DFT (r2SCAN) gives the As–C complex (As_C–Cᵢ) in cubic diamond (carbon) (in its lowest form at each charge) a relaxation volume of the defect with charge -1, electron chemical potential at the VBM of 21.5 Å^3, a relaxation volume in charge state -1 with the Fermi level at the conduction band minimum of 20.7 Å^3, a min. slope of formation energy vs. (001) biaxial tensile strain across orientational variants of the defect, q = -1, E_F = VBM of -1324 meV/%, a largest (most positive) strain derivative of the formation energy among defect orientations, (001) biaxial tension, charge state -1, Fermi level at the valence band maximum of -597 meV/%, a lowest slope of formation energy vs. tensile strain among defect orientations, uniaxial stress along [110], charge -1, Fermi level at the valence band maximum of -727 meV/% and a max. dE_f/dε over orientations (uniaxial stress ∥ [110], tensile ε > 0, q = -1, E_F = E_VBM) of -250 meV/%.
DD-r2SCAN predicts that an Au-on-Sn substitution (AuSn) in tetragonal rutile tin(IV) oxide (in its lowest form at each charge) (remark: not checked against measurements) has a V_rel (q = 0) of -0.4 Å^3.
DD-r2SCAN gives the P–Ti complex (PSi–TiHf) in tetragonal HfSiO₄ (hafnium(IV) silicate) (space group I4₁/amd) (in its lowest form at each charge) (remark: not checked against measurements) a V_rel (q = 0) of -3.6 Å^3.
DFT (r2SCAN) gives Pd on Nb's site next to a vacancy of Nb in Nb (space group Im-3m) (in the lowest form on its migration path) (remark: the same calculation in PBEsol missed its lab check) a relaxation volume of -11.5 Å^3.
DD-r2SCAN predicts that As on N's site next to Mg on Ga's site in wurtzite GaN (space group P63mc) (in its lowest form at each charge) (remark: not checked against measurements) has a V_rel (q = 0) of 18.3 Å^3, a dE_f/dε for biaxial strain in the (001) plane, tension positive, q = 0 of -494 meV/% and a formation energy change per unit tensile strain under [100] uniaxial stress, defect charge 0 of -166 meV/%.
RPBE predicts that the Pd–vacancy pair (PdNi–VNi) in fcc nickel (in the lowest form on its migration path) (remark: a rival form or path lies close; this method missed its lab check) has a relaxation volume of 1.1 Å^3.
DFT (r2SCAN) predicts that the Ga–Ga complex (GaSi–GaSi) in alpha-quartz silicon(IV) oxide (space group P3₂21) (in its lowest form at each charge) (remark: not checked against measurements) has a relaxation volume of the defect with charge -1, electron chemical potential at the VBM of 17.4 Å^3 and a relaxation volume in charge state -1 with the Fermi level at the conduction band minimum of 2.5 Å^3.
DD-r2SCAN gives C on O's site next to Ge on Zr's site in monoclinic ZrO2 (space group P21/c) (in its lowest form at each charge) (remark: not checked against measurements) a relaxation volume of the defect with charge -2, electron chemical potential at the VBM of 9.9 Å^3, a relaxation volume in charge state -2 with the Fermi level at the conduction band minimum of 9.3 Å^3, a slope of defect formation energy vs. (001) biaxial tensile strain, charge state -2, Fermi level at VBM of -98 meV/% and a formation energy change per unit tensile strain under [100] uniaxial stress, q = -2, E_F at the valence band maximum of -180 meV/%.